Calculated properties

fluorinated (001) surface of monoclinic HfO2 with a bridging F coverage of 7.6 nm⁻², F atom (in C4F5; bonded to C; one of 4 alike) of reacted hexafluorobutadiene (split into C4F5 (on Hf and O) and F (on Hf)), adsorbed at an areal density of 0.95/nm²
functional: r2SCAN ΔSCF on r2SCAN+rVV10 geometries
remark: its lab check passed, but had no case like this; one of several forms of this termination; the surface is metastable, as it has a lower form; other products may be lower
F 1s core-level binding energy (CLBE, from the surface's pre-adsorption vacuum level, aligned to one measured peak): 693.94 eV